First-principles data

According to DFT (r2SCAN), a (010)-oriented surface of La6Ag5Al (space group Cmmm) (8.0 Å thick layer) has a density of states within about 0.2 eV of the Fermi level of 0.958 states/eV per atom.

According to PBEsol+SOC, a (110)-oriented surface of MgTaRh2 (space group P4/mmm) (6.4 Å thick layer) has a density of states within about 0.2 eV of the Fermi level of 0.804 states/eV per atom.

At the DFT (r2SCAN) level, the (110) surface of Y2IrIn (space group P4/mmm) (9.7 Å film) shows a density of states within about 0.2 eV of the Fermi level of 0.635 states/eV per atom.

At the DFT-PBEsol level, Fe2CoNi4 (space group I4/mmm) shows a density of states within about 0.2 eV of the Fermi level of 1.301 states/eV per atom, a spin polarisation near the Fermi level of -54.49 %, a shear modulus (Hill average) of 96.25 GPa, a Young's modulus (Hill average) of 250.2 GPa, an elastic constant C11 of 369.2 GPa and an elastic constant C12 of 76.25 GPa.

At the DFT-PBEsol level, FeRhCo2 (space group I-4m2) shows a density of states within about 0.2 eV of the Fermi level of 1.548 states/eV per atom, a mean Fermi velocity of 2.284 10⁵ m/s, a spin polarisation near the Fermi level of -2.11 %, a shear modulus (Hill average) of 99.29 GPa, a Young's modulus (Hill average) of 251.0 GPa and an elastic constant C11 of 251.8 GPa.

According to DFT-PBEsol, the (001) surface of YRe4Si2 (space group P42/mnm) (10.3 Å film) has a density of states within about 0.2 eV of the Fermi level of 0.541 states/eV per atom.

At the r2SCAN+D3(BJ) level, a two-dimensional structure of SbVS4 (space group P2/m) (2-layer) (remark: doubtful) shows a density of states within about 0.2 eV of the Fermi level of 0.329 states/eV per atom.

According to r2SCAN+rVV10, TiNiCu2 (space group P21/m) has a density of states within about 0.2 eV of the Fermi level of 0.596 states/eV per atom.